Relaxed structures from a DFT study of the reaction O-V(NEtMe)3* + H2O → O-V(NEtMe)2(OH)* + HNEtMe (co-reactant's ligand exchange; following O-H* + V(NEtMe)4 → O-V(NEtMe)3* + HNEtMe; the grafted V is bonded to one O of the surface) on α-cristobalite SiO2(101) with 4.9 single silanols per nm²

They can include metastable forms and reference structures, such as a clean host or a free molecule. Learned potentials proposed many of the starting structures, and made any amorphous part.

A slab (C9H41N3O65Si32V, net moment 1 μB), relaxed in r2SCAN+rVV10 with the first 40 atoms held:
151
Lattice="12.8567 0 0 -2.0524 12.6918 0 0 0 27.5" pbc="T T F"
H 7.08 2.814 6
H 3.353 5.987 6
H -0.375 9.16 6
H 8.755 12.333 6
H 1.73 0.184 6.474
H 10.859 3.357 6.474
H 7.132 6.53 6.474
H 3.405 9.703 6.474
O 5.86 1.102 7.332
O 2.133 4.275 7.332
O 11.262 7.448 7.332
O 7.535 10.621 7.332
Si 6.589 2.542 7.355
Si 2.862 5.715 7.355
Si -0.866 8.888 7.355
Si 8.264 12.061 7.355
Si 2.254 0.294 7.843
O 9.266 0.518 7.774
Si 11.383 3.467 7.843
O 5.539 3.691 7.774
Si 7.656 6.64 7.843
O 1.812 6.864 7.774
Si 3.929 9.813 7.843
O 10.942 10.037 7.774
O 0 2.816 7.898
O 9.129 5.989 7.898
O 5.402 9.162 7.898
O 1.675 12.335 7.898
Si 5.232 0.017 8.345
O 2.383 1.84 8.29
Si 1.505 3.19 8.345
O 11.512 5.013 8.29
Si 10.634 6.363 8.345
O 7.785 8.186 8.29
Si 6.907 9.536 8.345
O 4.058 11.358 8.29
O 7.806 2.577 8.414
O 4.078 5.75 8.414
O 0.351 8.923 8.414
O 9.48 12.096 8.414
Si 9.099 1.719 8.843
Si 1.653 8.068 8.848
O 10.408 2.669 8.868
Si 5.378 4.892 8.85
O 6.682 5.845 8.865
O 2.955 9.021 8.863
Si 10.775 11.237 8.855
O -0.776 12.191 8.865
O 5.258 0.637 9.842
O 1.491 3.797 9.848
O 10.698 7.003 9.823
O 6.988 10.178 9.817
O 8.826 1.144 10.32
O 5.179 4.323 10.349
O 1.492 7.482 10.347
O 10.562 10.654 10.347
O 9.376 5.239 11.225
O 5.606 8.426 11.182
Si 4.68 0.353 11.327
Si 10.087 6.688 11.274
Si 6.348 9.864 11.254
O 1.814 11.651 11.275
O 0.259 2.086 11.432
Si 0.98 3.524 11.357
O 9.008 7.828 11.649
O 5.298 11.027 11.612
O 10.928 0.603 11.764
Si 9.46 1.257 11.8
O 3.687 1.546 11.767
Si 5.768 4.484 11.849
O -0.067 4.686 11.8
O 7.25 3.859 11.947
Si 2.037 7.704 11.856
Si 11.109 10.794 11.866
O -0.272 10.155 11.979
O 3.506 7.068 12.065
O 9.608 2.805 12.262
Si 8.783 4.185 12.306
O 5.894 6.041 12.272
Si 5.055 7.418 12.327
O 2.144 9.253 12.262
O -1.656 12.33 12.345
O 5.881 0.327 12.415
Si 12.37 1.002 12.39
O 2.225 3.628 12.378
O 11.266 6.745 12.382
O 7.51 9.871 12.381
Si 1.24 10.598 12.37
O 8.48 0.464 12.808
Si 3.497 2.735 12.845
Si -0.256 5.933 12.796
O 1.009 6.928 12.837
Si 8.81 8.991 12.757
O 10.106 9.951 12.833
Si 5.155 12.161 12.761
O 4.805 3.691 12.866
O 8.921 4.877 13.785
O 5.252 8.14 13.783
O 1.353 11.233 13.827
O 12.099 1.542 13.868
H 6.16 8.13 14.119
O 8.47 8.288 14.194
H 5.033 10.473 14.198
O 5.028 11.437 14.208
O 3.146 2.235 14.334
O -0.466 5.347 14.318
H 8.734 7.364 14.276
H -0.138 2.081 14.43
H 9.572 4.472 14.363
H 3.404 1.413 14.854
H 10.56 11.742 14.927
H 0.476 3.9 15.019
H -0.457 6.012 15.011
H 3.232 9.655 15.039
H 1.664 2.89 15.05
H 10.986 9.437 15.304
H 0.952 0.246 15.377
O 0.752 3.039 15.371
H 3.566 12.551 15.515
V 1.094 11.35 15.634
C -1.639 12.058 15.746
H 5.439 1.56 15.949
N -0.664 11.009 16.017
H 2.917 8.274 16.07
C 3.117 9.357 16.084
N 3.7 0.386 16.218
C 5.155 0.537 16.233
C -1.258 9.694 16.177
H -0.476 8.944 16.292
H 5.238 9.09 16.375
N 1.946 10.041 16.62
H 11.783 0.598 16.687
C 4.409 9.618 16.851
H 4.644 10.682 16.866
H 1.986 1.305 16.98
C 10.374 12.45 16.952
H 10.95 9.652 17.061
H 5.585 0.325 17.219
C 3.039 1.194 17.245
H 3.47 2.205 17.215
H 9.736 11.626 17.276
H 0.201 0.054 17.792
H 4.342 9.26 17.88
H 1.577 8.529 18.036
C 1.588 9.626 17.96
H 0.596 9.999 18.216
C 3.15 0.626 18.655
H 2.289 10.001 18.714
H 0.598 12.349 18.713
H 4.189 0.493 18.959
H 2.675 1.298 19.373

A slab (C9H41N3O65Si32V, net moment 1 μB), relaxed in r2SCAN+rVV10 with the first 40 atoms held:
151
Lattice="12.8567 0 0 -2.0524 12.6918 0 0 0 27.5" pbc="T T F"
H 7.08 2.814 6
H 3.353 5.987 6
H -0.375 9.16 6
H 8.755 12.333 6
H 1.73 0.184 6.474
H 10.859 3.357 6.474
H 7.132 6.53 6.474
H 3.405 9.703 6.474
O 5.86 1.102 7.332
O 2.133 4.275 7.332
O 11.262 7.448 7.332
O 7.535 10.621 7.332
Si 6.589 2.542 7.355
Si 2.862 5.715 7.355
Si -0.866 8.888 7.355
Si 8.264 12.061 7.355
Si 2.254 0.294 7.843
O 9.266 0.518 7.774
Si 11.383 3.467 7.843
O 5.539 3.691 7.774
Si 7.656 6.64 7.843
O 1.812 6.864 7.774
Si 3.929 9.813 7.843
O 10.942 10.037 7.774
O 0 2.816 7.898
O 9.129 5.989 7.898
O 5.402 9.162 7.898
O 1.675 12.335 7.898
Si 5.232 0.017 8.345
O 2.383 1.84 8.29
Si 1.505 3.19 8.345
O 11.512 5.013 8.29
Si 10.634 6.363 8.345
O 7.785 8.186 8.29
Si 6.907 9.536 8.345
O 4.058 11.358 8.29
O 7.806 2.577 8.414
O 4.078 5.75 8.414
O 0.351 8.923 8.414
O 9.48 12.096 8.414
Si 9.103 1.72 8.847
Si 5.381 4.893 8.843
Si 10.774 11.241 8.849
O 10.41 2.67 8.866
O 6.679 5.853 8.861
Si 1.652 8.064 8.858
O 2.951 9.023 8.863
O -0.771 12.184 8.869
O 1.563 3.811 9.832
O 10.694 7.019 9.814
O 6.953 10.204 9.811
O 5.189 0.575 9.869
O 8.868 1.16 10.341
O 5.226 4.29 10.329
O 10.508 10.697 10.348
O 1.494 7.482 10.362
O 9.311 5.277 11.188
O 5.458 8.554 11.17
Si 6.28 9.946 11.245
O 0.219 2.075 11.26
Si 0.951 3.521 11.293
Si 10.054 6.711 11.253
Si 4.638 0.417 11.386
O -0.125 4.688 11.62
O 8.996 7.877 11.61
O 5.296 11.156 11.628
O 1.779 11.714 11.552
O 3.671 1.659 11.749
Si 9.453 1.328 11.839
Si 5.758 4.56 11.832
O 10.925 0.679 11.909
Si 1.978 7.658 11.901
O -0.335 10.153 11.928
Si 11.058 10.814 11.861
O 7.219 3.92 12.08
O 5.91 6.143 12.115
O 3.47 7.084 12.144
O 9.6 2.883 12.263
Si 8.768 4.263 12.338
Si 5.025 7.476 12.305
O 2.038 9.21 12.334
O 5.882 0.476 12.42
Si 12.428 1.063 12.351
O 2.098 3.599 12.423
O 11.223 6.728 12.371
O 7.45 9.896 12.366
O -1.658 12.35 12.374
Si 1.14 10.55 12.482
Si -0.332 5.834 12.741
Si 8.753 9.019 12.726
O 4.703 3.887 12.832
O 0.953 6.814 12.836
O 10.037 9.998 12.83
Si 5.119 12.277 12.788
O 8.472 0.547 12.852
Si 3.474 2.839 12.857
O 12.468 1.791 13.8
O 8.984 4.988 13.789
O 5.338 8.124 13.769
H 6.269 8.091 14.04
O 1.04 11 14.022
H 9.886 4.933 14.136
O 8.391 8.294 14.149
O -0.692 5.129 14.17
H 8.687 7.38 14.245
O 4.874 11.567 14.228
H -0.396 4.215 14.272
H 5.214 10.673 14.329
O 3.408 2.322 14.371
H -0.284 12.568 14.353
H 0.198 1.37 14.462
H 11.065 8.31 14.533
H 2.706 1.69 14.638
H 3.303 9.594 14.932
O 1.575 0.509 15.065
H -0.221 7.781 15.151
H 3.393 7.888 15.309
C -1.154 8.275 15.421
H 10.076 10.346 15.379
V 0.796 10.311 15.739
H 2.032 0.071 15.847
C 3.231 8.876 15.755
H 2.734 12.212 15.799
N -0.89 9.62 15.911
H 11.204 7.657 16.177
C 10.759 10.371 16.238
N 1.875 8.928 16.285
H 5.305 9.096 16.304
H -1.825 11.417 16.39
H 4.229 0.846 16.812
H 1.759 6.886 16.762
C 4.325 9.161 16.78
C 2.285 12.447 16.769
N 0.982 11.792 16.909
C 1.567 7.866 17.22
H 4.212 10.162 17.2
H 9.652 8.836 17.316
H 0.52 7.914 17.514
C 10.043 9.841 17.476
H 4.312 8.439 17.596
H 2.988 12.14 17.55
H 9.198 10.487 17.722
H 2.174 7.935 18.13
H -0.654 11.747 18.202
H 10.72 9.815 18.333
C 0.425 11.914 18.254
H 2.621 0.256 18.597
H 0.794 9.916 18.991
C 1.031 10.945 19.264
H 2.118 11.04 19.307
H 0.637 11.136 20.264

A slab (C9H39N3O64Si32V, net moment 1 μB), relaxed in r2SCAN+rVV10 with the first 40 atoms held:
148
Lattice="12.8567 0 0 -2.0524 12.6918 0 0 0 27.5" pbc="T T F"
H 7.08 2.814 6
H 3.353 5.987 6
H -0.375 9.16 6
H 8.755 12.333 6
H 1.73 0.184 6.474
H 10.859 3.357 6.474
H 7.132 6.53 6.474
H 3.405 9.703 6.474
O 5.86 1.102 7.332
O 2.133 4.275 7.332
O 11.262 7.448 7.332
O 7.535 10.621 7.332
Si 6.589 2.542 7.355
Si 2.862 5.715 7.355
Si -0.866 8.888 7.355
Si 8.264 12.061 7.355
Si 2.254 0.294 7.843
O 9.266 0.518 7.774
Si 11.383 3.467 7.843
O 5.539 3.691 7.774
Si 7.656 6.64 7.843
O 1.812 6.864 7.774
Si 3.929 9.813 7.843
O 10.942 10.037 7.774
O 0 2.816 7.898
O 9.129 5.989 7.898
O 5.402 9.162 7.898
O 1.675 12.335 7.898
Si 5.232 0.017 8.345
O 2.383 1.84 8.29
Si 1.505 3.19 8.345
O 11.512 5.013 8.29
Si 10.634 6.363 8.345
O 7.785 8.186 8.29
Si 6.907 9.536 8.345
O 4.058 11.358 8.29
O 7.806 2.577 8.414
O 4.078 5.75 8.414
O 0.351 8.923 8.414
O 9.48 12.096 8.414
Si 9.109 1.721 8.85
Si 10.778 11.24 8.849
O 10.408 2.68 8.863
Si 5.375 4.89 8.86
O 6.679 5.845 8.864
Si 1.65 8.064 8.855
O 2.954 9.018 8.864
O -0.774 12.191 8.865
O 5.222 0.622 9.848
O 1.528 3.875 9.796
O 10.663 7.003 9.825
O 6.946 10.166 9.826
O 10.551 10.677 10.345
O 8.947 1.152 10.352
O 5.184 4.324 10.366
O 1.452 7.493 10.355
O 0.136 2.146 11.183
Si 0.869 3.593 11.231
O 9.168 5.361 11.226
O 5.461 8.509 11.229
Si 4.597 0.389 11.324
Si 9.983 6.76 11.26
Si 6.256 9.923 11.256
O 1.751 11.67 11.334
O -0.197 4.758 11.579
O 8.981 7.98 11.595
O 5.255 11.146 11.569
O 3.595 1.603 11.689
Si 9.424 1.385 11.882
Si 5.646 4.523 11.909
Si 1.91 7.685 11.898
Si 11.054 10.873 11.87
O 3.391 7.087 12.138
O -0.352 10.212 12.067
O 10.904 0.801 12.151
O 7.125 3.926 12.156
O 9.519 2.954 12.252
O 2.046 3.656 12.326
O 5.764 6.093 12.285
O 2.009 9.234 12.322
O -1.661 12.433 12.272
O 5.79 0.404 12.422
Si 12.462 1.149 12.354
Si 8.67 4.319 12.371
O 11.133 6.751 12.401
Si 4.933 7.474 12.367
O 7.4 9.93 12.401
Si 1.176 10.619 12.436
Si -0.405 5.872 12.737
Si 8.737 9.092 12.745
Si 5.082 12.255 12.742
O 8.375 0.598 12.819
Si 3.315 2.759 12.794
O 0.87 6.86 12.829
O 9.987 10.116 12.833
O 4.613 3.735 12.876
O -0.122 1.891 13.784
O 8.909 5.012 13.832
O 5.154 8.185 13.826
O 1.337 11.25 13.893
H 0.822 1.965 14.025
O -0.737 5.124 14.15
H 6.067 8.177 14.145
O 2.792 2.163 14.196
H -0.438 4.209 14.23
H 9.82 4.968 14.154
O 8.428 8.359 14.169
H 4.959 10.544 14.166
O 4.962 11.508 14.177
H 8.752 7.457 14.274
H -1.402 9.046 14.508
H 3.187 1.496 14.849
H 10.617 11.467 15.027
H 0.209 8.586 15.071
H 3.27 9.627 15.215
H 0.825 0.165 15.429
H 5.572 0.159 15.378
C -0.836 8.698 15.372
H -1.208 7.71 15.655
V 1.181 11.478 15.702
H 5.325 1.862 15.758
C -1.616 11.911 15.812
C 5.111 0.84 16.096
N 3.672 0.586 16.18
N -0.528 11.033 16.199
C 3.243 9.533 16.303
H 5.374 9.234 16.432
H 2.641 3.166 16.515
H 2.997 8.48 16.511
C -0.954 9.675 16.537
H 4.868 10.903 16.728
H 10.593 12.139 16.67
N 2.158 10.369 16.799
H 10.864 9.715 16.886
C 4.609 9.857 16.898
H 5.601 0.69 17.068
H 2.006 0.894 17.39
C 3.053 1.204 17.357
C 3.132 2.728 17.384
H 4.165 3.076 17.404
H -0.348 9.312 17.371
H 4.636 9.658 17.97
C 1.939 10.275 18.229
H 3.532 0.808 18.266
H 2.64 3.101 18.284
H 1.007 10.776 18.497
H 1.877 9.226 18.55
H 2.747 10.746 18.799

A slab (C6H32N2O65Si32V, net moment 1 μB), relaxed in r2SCAN+rVV10 with the first 40 atoms held:
138
Lattice="12.8567 0 0 -2.0524 12.6918 0 0 0 27.5" pbc="T T F"
H 7.08 2.814 6
H 3.353 5.987 6
H -0.375 9.16 6
H 8.755 12.333 6
H 1.73 0.184 6.474
H 10.859 3.357 6.474
H 7.132 6.53 6.474
H 3.405 9.703 6.474
O 5.86 1.102 7.332
O 2.133 4.275 7.332
O 11.262 7.448 7.332
O 7.535 10.621 7.332
Si 6.589 2.542 7.355
Si 2.862 5.715 7.355
Si -0.866 8.888 7.355
Si 8.264 12.061 7.355
Si 2.254 0.294 7.843
O 9.266 0.518 7.774
Si 11.383 3.467 7.843
O 5.539 3.691 7.774
Si 7.656 6.64 7.843
O 1.812 6.864 7.774
Si 3.929 9.813 7.843
O 10.942 10.037 7.774
O 0 2.816 7.898
O 9.129 5.989 7.898
O 5.402 9.162 7.898
O 1.675 12.335 7.898
Si 5.232 0.017 8.345
O 2.383 1.84 8.29
Si 1.505 3.19 8.345
O 11.512 5.013 8.29
Si 10.634 6.363 8.345
O 7.785 8.186 8.29
Si 6.907 9.536 8.345
O 4.058 11.358 8.29
O 7.806 2.577 8.414
O 4.078 5.75 8.414
O 0.351 8.923 8.414
O 9.48 12.096 8.414
Si 9.11 1.723 8.847
O 10.408 2.68 8.861
Si 5.377 4.89 8.853
O 6.678 5.848 8.865
Si 1.649 8.066 8.854
O 2.955 9.016 8.866
Si 10.775 11.238 8.85
O -0.774 12.188 8.866
O 5.282 0.63 9.836
O 1.539 3.829 9.825
O 10.684 7.013 9.817
O 6.886 10.156 9.839
O 8.951 1.157 10.346
O 5.183 4.3 10.346
O 10.524 10.675 10.343
O 1.441 7.5 10.355
O 0.141 2.113 11.233
O 9.176 5.358 11.18
Si 9.992 6.753 11.242
O 1.783 11.647 11.247
Si 4.631 0.365 11.287
Si 0.893 3.547 11.27
Si 6.263 9.954 11.315
O 5.469 8.537 11.352
O 3.597 1.575 11.595
O -0.151 4.729 11.621
O 8.985 7.965 11.573
O 5.283 11.172 11.697
Si 9.433 1.405 11.871
Si 5.666 4.498 11.879
Si 1.909 7.688 11.894
Si 11.059 10.836 11.86
O -0.327 10.195 11.979
O 10.894 0.772 12.137
O 7.15 3.907 12.109
O 3.378 7.057 12.116
O 9.576 2.979 12.221
O 5.766 6.068 12.248
Si 8.689 4.32 12.331
O 2.022 9.237 12.327
O -1.663 12.388 12.295
O 5.759 0.393 12.44
Si 12.449 1.098 12.38
O 2.056 3.572 12.394
O 11.139 6.724 12.385
Si 4.918 7.431 12.399
O 7.466 9.953 12.396
Si 1.186 10.63 12.365
Si 3.371 2.691 12.743
Si -0.394 5.867 12.745
Si 8.762 9.062 12.744
O 8.356 0.697 12.818
O 4.636 3.697 12.838
O 0.865 6.878 12.837
O 10.048 10.041 12.848
Si 5.09 12.321 12.844
O -0.167 1.8 13.836
O 8.898 5.04 13.785
O 1.302 11.334 13.807
O 5.04 7.991 13.929
H 9.793 4.981 14.147
O 8.439 8.295 14.144
H 3.306 1.016 14.21
H 0.744 1.766 14.16
O 3.031 1.941 14.155
O -0.724 5.162 14.18
H 8.657 7.355 14.185
H 5.927 8.206 14.246
H -0.424 4.252 14.292
O 5.07 11.763 14.338
H -0.813 8.424 14.465
H 4.496 11.019 14.649
H -0.898 10.152 14.776
H 3.769 9.067 14.886
C -0.713 9.187 15.251
O 3.486 9.912 15.273
V 1.796 10.574 15.44
N 0.662 9.189 15.744
H 0.832 7.095 15.806
H 10.102 9.059 15.898
H 3.233 12.633 15.997
C 11.096 8.947 16.331
C 1.059 7.97 16.427
H -1.126 12.31 16.46
H 4.095 1.071 16.647
H 2.13 7.99 16.631
H 11.166 7.941 16.746
C 4.567 0.095 16.814
N 1.541 11.707 16.858
H 1.758 1.048 17.087
H 11.202 9.667 17.145
C 1.395 0.051 17.347
H 0.534 7.853 17.381
H 5.151 0.14 17.741
C 0.482 11.852 17.834
H 0.63 0.163 18.118
H 0.097 10.857 18.068
H 0.905 12.26 18.762

A slab (C6H32N2O65Si32V, net moment 1 μB), relaxed in r2SCAN+rVV10 with the first 40 atoms held:
138
Lattice="12.8567 0 0 -2.0524 12.6918 0 0 0 27.5" pbc="T T F"
H 7.08 2.814 6
H 3.353 5.987 6
H -0.375 9.16 6
H 8.755 12.333 6
H 1.73 0.184 6.474
H 10.859 3.357 6.474
H 7.132 6.53 6.474
H 3.405 9.703 6.474
O 5.86 1.102 7.332
O 2.133 4.275 7.332
O 11.262 7.448 7.332
O 7.535 10.621 7.332
Si 6.589 2.542 7.355
Si 2.862 5.715 7.355
Si -0.866 8.888 7.355
Si 8.264 12.061 7.355
Si 2.254 0.294 7.843
O 9.266 0.518 7.774
Si 11.383 3.467 7.843
O 5.539 3.691 7.774
Si 7.656 6.64 7.843
O 1.812 6.864 7.774
Si 3.929 9.813 7.843
O 10.942 10.037 7.774
O 0 2.816 7.898
O 9.129 5.989 7.898
O 5.402 9.162 7.898
O 1.675 12.335 7.898
Si 5.232 0.017 8.345
O 2.383 1.84 8.29
Si 1.505 3.19 8.345
O 11.512 5.013 8.29
Si 10.634 6.363 8.345
O 7.785 8.186 8.29
Si 6.907 9.536 8.345
O 4.058 11.358 8.29
O 7.806 2.577 8.414
O 4.078 5.75 8.414
O 0.351 8.923 8.414
O 9.48 12.096 8.414
Si 9.109 1.722 8.848
Si 10.774 11.239 8.849
O 10.409 2.679 8.862
Si 5.377 4.891 8.854
O 6.678 5.848 8.864
Si 1.648 8.066 8.853
O 2.955 9.015 8.866
O -0.773 12.186 8.866
O 5.284 0.624 9.839
O 1.548 3.828 9.824
O 10.684 7.009 9.82
O 6.895 10.152 9.841
O 8.945 1.154 10.346
O 5.185 4.307 10.349
O 10.509 10.678 10.339
O 1.434 7.5 10.353
O 0.16 2.091 11.215
O 9.197 5.337 11.185
Si 4.644 0.348 11.293
Si 0.904 3.528 11.266
Si 10.007 6.737 11.251
O 5.498 8.514 11.347
Si 6.286 9.934 11.321
O 1.809 11.622 11.253
O 3.604 1.549 11.609
O -0.152 4.698 11.619
O 8.997 7.941 11.601
O 5.296 11.142 11.713
Si 11.064 10.829 11.848
Si 9.44 1.386 11.869
Si 5.675 4.491 11.882
Si 1.915 7.664 11.889
O -0.323 10.177 11.923
O 10.906 0.755 12.112
O 7.159 3.897 12.101
O 3.392 7.046 12.081
O 9.58 2.957 12.232
Si 8.699 4.302 12.334
O 5.774 6.056 12.274
O 2.012 9.209 12.35
O -1.647 12.377 12.294
O 5.777 0.374 12.442
Si 12.459 1.084 12.365
O 2.066 3.553 12.39
O 11.161 6.706 12.386
Si 4.925 7.421 12.394
O 7.486 9.931 12.405
Si 1.179 10.607 12.352
Si 3.382 2.676 12.748
Si -0.38 5.837 12.745
O 8.377 0.664 12.823
O 4.647 3.681 12.836
O 0.891 6.832 12.83
Si 8.787 9.048 12.765
O 10.071 10.031 12.848
Si 5.103 12.297 12.851
O -0.174 1.801 13.817
O 8.902 5.021 13.789
O 1.234 11.295 13.802
O 5.008 8.004 13.919
H 3.311 1.015 14.237
H 0.727 1.75 14.167
O 3.05 1.943 14.168
H 9.794 4.957 14.156
O -0.708 5.123 14.176
H 8.684 7.358 14.218
O 8.493 8.303 14.18
H -0.623 9.133 14.249
H -0.426 4.204 14.27
H 5.883 8.229 14.258
O 5.071 11.744 14.35
H 4.473 11.027 14.665
H 3.722 9.084 14.863
H -0.513 7.6 15.124
C -0.547 8.688 15.239
O 3.442 9.9 15.312
V 1.739 10.523 15.419
H 11.394 8.936 15.792
H -0.972 12.551 15.767
N 0.62 9.182 15.946
H 3.411 12.556 16.244
H 0.915 6.467 16.348
H 2.503 7.24 16.431
H 1.865 1.268 16.502
H 4.259 1.098 16.634
C 1.386 0.31 16.714
N 1.507 11.791 16.722
C 4.61 0.09 16.889
C 1.551 7.115 16.952
C 0.9 8.474 17.191
H 0.488 0.501 17.304
C 0.281 12.064 17.457
H -0.224 11.113 17.643
H -0.036 8.352 17.755
H 1.563 9.097 17.8
H 4.969 0.106 17.925
H 1.743 6.612 17.901
H 0.545 12.492 18.434

A slab (C6H32N2O65Si32V, net moment 1 μB), relaxed in r2SCAN+rVV10 with the first 40 atoms held:
138
Lattice="12.8567 0 0 -2.0524 12.6918 0 0 0 27.5" pbc="T T F"
H 7.08 2.814 6
H 3.353 5.987 6
H -0.375 9.16 6
H 8.755 12.333 6
H 1.73 0.184 6.474
H 10.859 3.357 6.474
H 7.132 6.53 6.474
H 3.405 9.703 6.474
O 5.86 1.102 7.332
O 2.133 4.275 7.332
O 11.262 7.448 7.332
O 7.535 10.621 7.332
Si 6.589 2.542 7.355
Si 2.862 5.715 7.355
Si -0.866 8.888 7.355
Si 8.264 12.061 7.355
Si 2.254 0.294 7.843
O 9.266 0.518 7.774
Si 11.383 3.467 7.843
O 5.539 3.691 7.774
Si 7.656 6.64 7.843
O 1.812 6.864 7.774
Si 3.929 9.813 7.843
O 10.942 10.037 7.774
O 0 2.816 7.898
O 9.129 5.989 7.898
O 5.402 9.162 7.898
O 1.675 12.335 7.898
Si 5.232 0.017 8.345
O 2.383 1.84 8.29
Si 1.505 3.19 8.345
O 11.512 5.013 8.29
Si 10.634 6.363 8.345
O 7.785 8.186 8.29
Si 6.907 9.536 8.345
O 4.058 11.358 8.29
O 7.806 2.577 8.414
O 4.078 5.75 8.414
O 0.351 8.923 8.414
O 9.48 12.096 8.414
Si 9.109 1.722 8.847
O 10.408 2.68 8.861
Si 5.377 4.89 8.852
O 6.678 5.848 8.864
Si 1.65 8.066 8.853
O 2.955 9.017 8.865
Si 10.776 11.238 8.852
O -0.774 12.188 8.866
O 5.277 0.62 9.84
O 1.542 3.836 9.821
O 10.68 7.014 9.817
O 6.882 10.155 9.841
O 8.948 1.158 10.347
O 5.183 4.3 10.344
O 10.532 10.677 10.347
O 1.449 7.497 10.353
O 0.139 2.114 11.217
O 9.16 5.367 11.179
Si 9.981 6.759 11.24
Si 4.626 0.377 11.294
Si 0.884 3.551 11.258
Si 6.256 9.963 11.318
O 1.767 11.664 11.288
O 5.45 8.552 11.357
O 3.6 1.599 11.582
O -0.17 4.728 11.598
O 8.982 7.975 11.575
O 5.284 11.187 11.701
Si 9.428 1.412 11.872
Si 5.663 4.508 11.877
Si 1.908 7.687 11.893
Si 11.055 10.844 11.869
O -0.335 10.199 12.007
O 10.891 0.782 12.136
O 7.142 3.91 12.116
O 3.376 7.06 12.135
O 9.571 2.988 12.216
O 5.769 6.08 12.233
Si 8.681 4.326 12.331
O 2.017 9.237 12.323
O -1.666 12.399 12.294
O 5.756 0.41 12.445
Si 12.446 1.108 12.372
O 2.043 3.587 12.386
O 11.128 6.721 12.384
Si 4.917 7.439 12.404
O 7.456 9.951 12.404
Si 1.179 10.627 12.392
Si 3.363 2.711 12.73
Si -0.405 5.86 12.729
Si 8.758 9.068 12.75
O 8.353 0.707 12.823
O 4.624 3.721 12.838
O 0.854 6.87 12.819
O 10.038 10.054 12.853
Si 5.084 12.332 12.852
O -0.167 1.827 13.82
O 8.893 5.046 13.785
O 5.062 7.986 13.937
O 1.293 11.3 13.853
H 0.747 1.797 14.139
O 3.017 1.956 14.136
H 9.787 4.984 14.147
H 3.312 1.038 14.203
O -0.723 5.142 14.16
H 8.66 7.354 14.181
H 5.954 8.2 14.24
O 8.451 8.297 14.152
H -0.442 4.223 14.254
O 5.055 11.778 14.346
H -0.847 8.402 14.417
H 4.473 11.044 14.669
H 3.831 9.069 14.937
H -0.924 10.026 15.077
C -0.665 8.992 15.327
O 3.502 9.91 15.292
H 0.918 6.863 15.373
V 1.764 10.451 15.444
N 0.762 8.949 15.634
H 4.726 0.003 15.932
C 1.262 7.651 16.05
H 2.351 7.655 16.064
H 10.243 8.635 16.146
C 11.282 8.496 16.444
H 11.436 7.435 16.645
H 2.643 1.254 16.688
N 1.455 11.374 17.002
C 2.26 12.589 16.951
H 4.154 2.044 17.149
H 0.915 7.401 17.059
C 3.535 1.16 17.307
H -1.406 9.055 17.367
H 3.136 12.486 17.608
H 0.572 9.987 18.274
C 1.012 10.982 18.317
H 3.23 1.141 18.354
H 0.257 11.672 18.711
H 1.848 10.959 19.03
